Calculated properties

[transition-state theory on optB88-vdW//r²SCAN+rVV10] a-Si₃N₄ surface bearing 4.3 NH₂ groups and 4.3 NH groups per nm², reaction Mo(CO)6 → Mo(CO)5* + CO at a full inhibitor layer of benzenethiol (bound by PhSH + NH2* → C6H5S* + NH3; 3.4 per nm²), less one molecule per cell,, 1.16 nm² cell, gas at 10 Pa (remark: not checked against measurements; an unconfirmed saddle; its edge-sharing tetrahedra may be unusually reactive; one patch of a glass that a learned potential made; the slab has a lower form; with estimated vibrations): log10 of the net rate per site in s⁻¹ at 150 °C, ignoring competing reactions = -9.7, log10 of the net rate per site in s⁻¹ at 250 °C, ignoring competing reactions = -8.0, log10 of the net rate per site in s⁻¹ at 350 °C, ignoring competing reactions = -6.8
[transition-state theory on ωB97M-V//r²SCAN+rVV10] OH-terminated amorphous SiO₂ (4.1 OH nm⁻²), reaction O-[C4H12NSi]* + HfI4 → O-HfI3* + [C4H12NSi]I at a full inhibitor layer of bis(dimethylamino)dimethylsilane (bound by SiMe2(NMe2)2 + H* → SiC4H12N* + C2H7N; 2.1 per nm²), 1.45 nm² cell, gas at 10 Pa (remark: not checked against measurements; one patch of a glass that a learned potential made; the slab has a lower form; with estimated vibrations): log10 of the net rate per site in s⁻¹ at 150 °C, ignoring competing reactions = -10.2, log10 of the net rate per site in s⁻¹ at 250 °C, ignoring competing reactions = -8.5, log10 of the net rate per site in s⁻¹ at 350 °C, ignoring competing reactions = -7.4
[transition-state theory on r²SCAN+rVV10] bare Ru(0001) slab, reaction Hf(NMe2)4 → C8H23HfN4* + H* (by C-H scission; Hf(NMe2)4 = tetrakis(dimethylamido)hafnium) at a full inhibitor layer of butanoic acid (bound by nPrCOOH → C4H7O2* + ½ H2; 6.3 per nm²), 1.57 nm² cell, gas at 10 Pa (remark: not checked against measurements; from a constrained structure, not a true saddle; the final products' energy is unknown; the inhibitors move aside, over an unknown barrier; with estimated vibrations): log10 of the net rate per site in s⁻¹ at 150 °C, ignoring competing reactions = -84.8, log10 of the net rate per site in s⁻¹ at 250 °C, ignoring competing reactions = -69.9, log10 of the net rate per site in s⁻¹ at 350 °C, ignoring competing reactions = -59.7
[transition-state theory on optB88-vdW//r²SCAN+rVV10] bare W(110) slab, reaction Mo(PhEt)2 → C16H19Mo* + H* (by C-H scission; Mo(PhEt)2 = bis(ethylbenzene)molybdenum) at a full inhibitor layer of bis(dimethylamino)dimethylsilane (bound by SiMe2(NMe2)2 → SiC4H12N* + C2H6N*; 1.3 per nm²), 1.48 nm² cell, gas at 10 Pa (remark: not checked against measurements; a structure isn't fully relaxed; assumes that the H is carried off; the inhibitors move aside, over an unknown barrier; with estimated vibrations): log10 of the net rate per site in s⁻¹ at 150 °C, ignoring competing reactions = -5.3, log10 of the net rate per site in s⁻¹ at 250 °C, ignoring competing reactions = -4.9, log10 of the net rate per site in s⁻¹ at 350 °C, ignoring competing reactions = -4.6